Calculated properties

Ta-adsorbed bcc Mo(100), 1 Ta atom per simulation cell, slab cell with in-plane area A = 159 Å^2 | r2SCAN (remark: the bare face reconstructs in this cell) | mean Mo-Ta bond length between added atoms and substrate: 2.66 Å